DFT results

In3GaAs2P2 [Pmm2]; rVV10; V/N 26.9 Å³/atom
GaAl4N5 [Immm], -3% uniaxial strain along [010]; PBEsol; V/N 8.4 Å³/atom
Hf2ZrNbN4 [P-6m2]; PET-MAD-S 1.6 (machine-learned potential) (remark: without LO-TO splitting); maximum zone-center phonon frequency (no LO-TO splitting) 657 cm⁻¹
BaSnWO6 [P312]; LDA (remark: doubtful: it includes the strain energy of another functional's geometry); formation enthalpy -2.57 eV per atom
VFeF6 [R-3]; AM05; N(E) within ~0.2 eV of E_F 0.734 states/eV per atom; spin polarisation of the electronic states near the Fermi level -100 %; maximum site-projected spin moment 3.924 μ_B
gallium(III) oxide (Ga2O3) [R3m], on the lattice of Al2O3; HSE06; computed energy band gap 5.09 eV [expt.: unstrained Ga2O3 (β, C2/m): band gap 4.8 eV (298 K)]
Rb2MgSiSe4 [I-42m], on the lattice of Rb2MgSiS4; mBJ; computed direct band gap 3.668 eV
SrGeN2 [I-42d]; PBEsol; conduction-band effective mass 0.28 m0
Mg2Cd3S5 [R3m], at 0.5 GPa; DD-r2SCANH; computed energy band gap 3.44 eV
NaScAg2Cl6 [R3], +0.75% biaxial strain in the (0001) plane; DD-RSH-CAM; computed energy band gap 6.31 eV
chalcopyrite AgAlS2 [I-42d], at 1.5 GPa; HSE06; computed energy band gap 2.92 eV [expt.: AgAlS2 (chalcopyrite, I-42d) at ambient pressure: band gap 3.13 eV]
Cd3ZnTe4 [Amm2], -1.5% uniaxial strain along [100]; PBE0-1/3; V/N 33.2 Å³/atom